Simulation summary

## a-GaZnO (Ga:Zn = 1:2), H on metal at an O vacancy holding two H (charge +2)
HSE06 on r²SCAN geometries results
remark: such values missed their lab check, which had only other elements; a learned potential made the glass; some sites include a lasting rearrangement of the glass
average absolute value of C_Q(²H) across 7 sites: 0.060 MHz
magnitude of the ²H NQCC C_Q, lowest of 7 sites: 0.032 MHz
²H quadrupole coupling e²qQ/h (C_Q), largest magnitude among 7 sites: 0.083 MHz
site-to-site variation in the absolute ²H quadrupole coupling constant C_Q (1σ, 7 sites): 0.017 MHz

## a-InZnO (In:Zn = 1:1), hydroxyl's H at interstitial H (charge -1; with two electrons trapped on metals)
HSE06 on r²SCAN geometries results
remark: such values missed their lab check, which had only other elements; a learned potential made the glass; most sites may ionize in a larger cell; some sites aren't minima in HSE06; most sites include a lasting rearrangement of the glass; most sites are probably less stable than at charge +1
average absolute quadrupolar coupling constant C_Q of H-2, 7 sites with its O bonded to 3 In: 0.245 MHz
absolute ²H quadrupole coupling constant C_Q, averaged over the 3 sites where the attached O is coordinated by 1 In and 2 Zn: 0.251 MHz
average absolute quadrupolar coupling constant C_Q of H-2, 4 sites with its O bonded to 3 Zn: 0.234 MHz

## am-Ga₂O₃, hydroxyl's H at interstitial H (charge -1; with two electrons trapped on metals)
r2SCAN results
remark: such values missed their lab check, which had only other elements; a learned potential made the glass; some sites may ionize in a larger cell; most sites include a lasting rearrangement of the glass
average absolute value of C_Q(²H) across 34 sites: 0.235 MHz
magnitude of the ²H NQCC C_Q, lowest of 34 sites: 0.117 MHz
²H quadrupole coupling e²qQ/h (C_Q), largest magnitude among 34 sites: 0.307 MHz
site-to-site variation in the absolute ²H quadrupole coupling constant C_Q (1σ, 34 sites): 0.048 MHz
average absolute quadrupolar coupling constant C_Q of H-2, 29 sites with its O bonded to 2 Ga: 0.235 MHz
average absolute quadrupolar coupling constant C_Q of H-2, 3 sites with its O bonded to 3 Ga: 0.215 MHz

## a-GaZnO (Ga:Zn = 1:1), H on metal at interstitial H (charge -1)
HSE06 on r²SCAN geometries results
remark: such values missed their lab check, which had only other elements; a learned potential made the glass; some sites aren't minima in HSE06; some sites include a lasting rearrangement of the glass; most sites probably have a lower form
average absolute quadrupolar coupling constant C_Q of H-2, 19 sites bonded to 2 Zn: 0.061 MHz